DFT results

With r2SCAN with HSE06's edges, we obtain for Sc2MgGa2 [P4/mbm] a Schottky barrier for electrons against GaN(10−10) by r2SCAN with HSE06's edges of 1.03 eV and a Schottky barrier for holes against GaN(10−10) by r2SCAN with HSE06's edges of 2.17 eV.
Calculations on NaCl-type PaN with r2SCAN with HSE06's edges yield a Schottky barrier for electrons against GaN(10−10) by r2SCAN with HSE06's edges of 1.11 eV and a Schottky barrier for holes against GaN(10−10) by r2SCAN with HSE06's edges of 2.09 eV.